First-principles data

We ran DFT-r2SCAN on the (103) surface of CaPt2Be2 (space group I4/mmm) (remark: perhaps lowered by a distortion) and found that its surface energy γ is 1.18 J m⁻².